Crystal	Space group	measured	Theory	Bulk modulus K [GPa]
ordered W0.75Mo0.25O3	Cm, no. 8	-	PET-OMat-S (machine-learned potential)	178
cobalt platinum germanide CoPtGe2	Pmn21, no. 31	-	MACE-MPA-0 (machine-learned potential)	145
rock-salt NbC	-	bulk modulus 311 GPa (NaCl type)	r2SCAN meta-GGA	312
Fe2CoNi intermetallic	P4/mmm, no. 123	-	MEAM (force field)	202